DFT results

According to DFT (r2SCAN), BeCd2ZnSe4 (space group R3m) (on the lattice of BeCd2ZnS4) has a calculated smallest direct gap of 1.746 eV.
At the DFT (r2SCAN) level, Co2RhNi3Sc6 (space group Immm) shows a density of states within about 0.4 eV of the Fermi level of 0.633 states/eV per atom.
At the PET-MAD-S 1.6 (machine-learned potential) level, Sc2Zr3Zn2 (space group R3m) shows a shear modulus (Hill average) of 37.38 GPa, a Young's modulus (Hill average) of 95.83 GPa, an elastic constant C11 of 142.2 GPa, an elastic constant C12 of 51.52 GPa, an elastic constant C13 of 29.87 GPa and an elastic constant C33 of 152.4 GPa.
At the hybrid DFT (HSE06) level, InCu2Ga3O6 (space group C2/m) shows an energy of formation of -1.34 eV per atom.
At the hybrid DFT (HSE06) level, KAu2PSe4 (space group I222) shows an energy of formation of -0.43 eV per atom.
According to DFT (r2SCAN), LuZrPSe (space group R3m) (fixed ScZrPSe cell) has a density of states within about 0.2 eV of the Fermi level of 0.269 states/eV per atom, a mean Fermi velocity of 3.568 10⁵ m/s, a Drude plasma energy (mean over directions) of 2.344 eV, a Drude plasma energy (in the basal plane) of 2.639 eV, a Drude plasma energy (along c) of 1.597 eV and a resistivity times mean free path, ρλ (mean over directions) of 41.64 10⁻¹⁶ Ω m².
According to DFT-PBEsol, AuIrO2 (space group P63/mmc) (fixed AuAlO2 cell) (remark: doubtful: two programs disagree under PBEsol; without LO-TO splitting) has a top optical phonon of 761 cm⁻¹.
Measurements on unstrained BeS (F-43m) find a band gap of 5.5 eV. According to LDA (VWN), BeS (space group P42/mnm) (+1% uniaxial strain along [001]) has a calculated band gap of 3.13 eV.